Computed values

the V_N + 2H defect close to the interface of Si3N4 on the polar faces of GaN (GaN(0001)/a-Si3N4, Ga face, interface 1, distance 1.5 Å into a-Si3N4) was studied in DFT (r2SCAN) (remark: one site in one model; this method missed its lab check), where its Ga-H bond length, charge state +1 equals 1.607 angstrom, its harmonic-approximation Ga-H stretch wavenumber ν̃ at q = +1 equals 1748 cm^-1, its Ga-H stretching-mode wavenumber including anharmonicity, charge state +1 equals 1753 cm^-1, its harmonic Ga–D stretching frequency, charge state +1 equals 1245 cm^-1 and its anharmonic Ga-D stretch wavenumber at charge state +1 equals 1246 cm^-1.